Computed values

orthorhombic NdPtAl (Pnma, no. 62); DFT-r2SCAN; superconducting gap without 4f moments: 0.23 meV; gap spread without 4f moments: 28 %; London penetration depth without 4f moments: 76 nm; coherence length without 4f moments: 220 nm; Sommerfeld coefficient with phonon enhancement: 7.0 mJ/(K² mol of formula units); states of both spins at Fermi level: 0.62 per eV per atom
cubic TmPd2In (Fm-3m, no. 225); DFT-r2SCAN; superconducting gap without 4f moments: 0.10 meV; London penetration depth without 4f moments: 39 nm; coherence length without 4f moments: 1100 nm; Sommerfeld coefficient with phonon enhancement: 6.4 mJ/(K² mol of formula units); states of both spins at Fermi level: 0.45 per eV per atom; plasma energy: 6.2 eV
cubic Er4Rh7Sb6 (Im-3m, no. 229); DFT-r2SCAN; superconducting gap without 4f moments: 0.096 meV; London penetration depth without 4f moments: 91 nm; coherence length without 4f moments: 500 nm; Sommerfeld coefficient with phonon enhancement: 27 mJ/(K² mol of formula units); states of both spins at Fermi level: 0.46 per eV per atom; plasma energy: 2.6 eV
orthorhombic HoZn2 (Imma, no. 74); DFT-r2SCAN; superconducting gap without 4f moments: 0.069 meV; London penetration depth without 4f moments: 55 nm; coherence length without 4f moments: 1100 nm; Sommerfeld coefficient with phonon enhancement: 5.0 mJ/(K² mol of formula units); states of both spins at Fermi level: 0.49 per eV per atom; plasma energy: 4.3 eV
orthorhombic TmPt2Si (Pnma, no. 62); DFT-r2SCAN; superconducting gap without 4f moments: 0.043 meV; London penetration depth without 4f moments: 78 nm; coherence length without 4f moments: 1400 nm; Sommerfeld coefficient with phonon enhancement: 4.7 mJ/(K² mol of formula units); states of both spins at Fermi level: 0.35 per eV per atom; plasma energy: 3.0 eV
cubic HoRuGa3 (Pm-3m, no. 221); DFT-r2SCAN; superconducting gap without 4f moments: 0.040 meV; London penetration depth without 4f moments: 65 nm; coherence length without 4f moments: 1800 nm; Sommerfeld coefficient with phonon enhancement: 5.7 mJ/(K² mol of formula units); states of both spins at Fermi level: 0.35 per eV per atom; plasma energy: 3.6 eV